Calculated properties

When Li2CuScN2 [R-3m] is calculated with DFT-PBEsol, the bulk modulus is 133 GPa.

When Sn2NbTe6 [P2] is calculated with r2SCAN+rVV10, the magnetization M is 0.00 μB per atom.

We ran PBE0 on Cs2LaF5 [Pnma] and found that its E_f is -3.56 eV atom⁻¹.

When C10H8 [P21/c] is calculated with r2SCAN+rVV10, the magnetization M is 0.00 μB per atom.

When HgNiSe2 [P21/c] is calculated with r2SCAN+rVV10, the theoretical density is 8.35 g cm⁻³, the E_compound − E_competing phases is 96 meV atom⁻¹, the cohesive energy per atom is 3.00 eV atom⁻¹ and the N(E_F) is 0.05 per eV per atom.

We ran DFT (r2SCAN) on ZrWC2 [P4/mmm] and found that its theoretical density is 10.80 g cm⁻³, its cohesive energy per atom is 7.57 eV atom⁻¹ and its N(E_F) is 0.354 per eV per atom.

We ran DFT (r2SCAN) on the (112) surface of InVO4 [Pnc2] (remark: may be polar) and found that its specific surface energy is 1.11 J/m2.

When Au3IrOF4 [P-1] is calculated with DFT (r2SCAN), the largest site-resolved magnetic moment is 0.30 Bohr magnetons, the J_s is 0.00 T and the unsigned degree of spin polarisation at E_F is 15 %.

When Fe2ZrO5 [Cmcm] is calculated with r2SCAN+U, the average volume per atom is 12.4 Å^3/atom.

When Al4SiC2 [Fd-3m] is calculated with DFT (r2SCAN), the E_f is -0.07 eV atom⁻¹.

When a (131)-oriented surface of CsTl3In4Se6 [C2/m] is calculated with r2SCAN+rVV10 (remark: perhaps lowered by a distortion), the specific surface energy is 0.37 J/m2.

We ran r2SCAN+rVV10 on SnSb2Se3S [Pnma] and found that its theoretical density is 5.42 g cm⁻³, its E_compound − E_competing phases is 20 meV atom⁻¹ and its cohesive energy per atom is 3.23 eV atom⁻¹.

When SrSnO [P21/m] is calculated with DFT (r2SCAN), the average volume per atom is 23.6 Å^3/atom.

When a (001)-oriented surface of AgBiS [Pnma] is calculated with r2SCAN+rVV10, the ionisation energy is 4.68 eV.

When Ca3Sn [Pm-3m] is calculated with DFT (r2SCAN), the theoretical density is 3.18 g cm⁻³, the E_compound − E_competing phases is 53 meV atom⁻¹, the cohesive energy per atom is 2.90 eV atom⁻¹ and the N(E_F) is 0.09 per eV per atom.

When TiVO3 [R-3] is calculated with r2SCAN+U, the largest site-resolved magnetic moment is 2.05 Bohr magnetons, the J_s is 0.00 T and the ferromagnetic stabilization energy relative to the lowest competing magnetic order is -211 meV per magnetic atom.

We ran r2SCAN+rVV10 on Pb2ZrO5 [P-1] and found that its theoretical density is 8.53 g cm⁻³, its E_compound − E_competing phases is 42 meV atom⁻¹ and its cohesive energy per atom is 5.41 eV atom⁻¹.

When CuIn2GeO6 [P21/c] is calculated with DFT (r2SCAN), the largest site-resolved magnetic moment is 0.66 Bohr magnetons, the J_s is 0.00 T and the ferromagnetic stabilization energy relative to the lowest competing magnetic order is -8 meV per magnetic atom.

We ran hybrid DFT (HSE06) on Mg3Si4(BF4)6F16 [P-3] and found that its calculated bandgap energy is 10.36 eV.

When the (001) surface of Mn2PtTe [I4/mmm] is calculated with r2SCAN+rVV10, the WF is 4.98 eV.

When Cu2SiTe3 [Imm2] is calculated with r2SCAN+rVV10, the average volume per atom is 25.6 Å^3/atom.

When Y2SiI2 [P-3m1] is calculated with DFT (r2SCAN), the shear modulus is 12 GPa and the Young modulus is 29 GPa.

We ran G0W0@r2SCAN on Ti2GeO6 [Ibam] and found that its smallest direct quasiparticle gap from G0W0 on top of r2SCAN is 6.69 eV and its difference between the direct and fundamental band gaps (G0W0 from r2SCAN) is 0.00 eV.

We ran HSEsol on Rb3Hg2Cl7 [I4/mmm] and found that its calculated bandgap energy is 1.56 eV.